Computed values

Calculations on an O atom (bonded to 1 In and 2 Ga; to 2 In and 2 Ga without the defect; 2.74 Å from the defect) at interstitial H (charge -1; as H on metal; nearest metals In at 1.8 Å, In at 2.0 Å, Ga at 2.4 Å, Ga at 3.3 Å and Ga at 3.6 Å) in amorphous In-Ga oxide (In:Ga = 2:1) with DFT-r2SCAN (remark: not checked against measurements; a learned potential made the glass; usually not the lowest form at this charge; without the cell's charged background, about 0.2 eV higher per unit of positive charge; with the core hole its sign may differ) yield an O 1s BE shift (initial state only) vs. mean O BE of the defect-free film of 0.31 eV and a change in the atom's initial-state O 1s binding energy on introducing the defect of -0.53 eV.
With DFT-r2SCAN, we obtain for an O atom (bonded to 1 In and 2 Ga; 3.24 Å from the defect) at an O vacancy (charge 0; the missing O was bonded to 2 Ga and 1 Zn; nearest metals Ga at 1.5 Å, Ga at 1.6 Å, Zn at 2.2 Å, Zn at 3.6 Å and Zn at 3.6 Å) in amorphous In-Ga-Zn oxide (In:Ga:Zn = 1:4:1) (remark: not checked against measurements; a learned potential made the glass; with the core hole its sign may differ) an O 1s BE shift (initial state only) vs. mean O BE of the defect-free film of 0.12 eV and a change in the atom's initial-state O 1s binding energy on introducing the defect of 0.02 eV.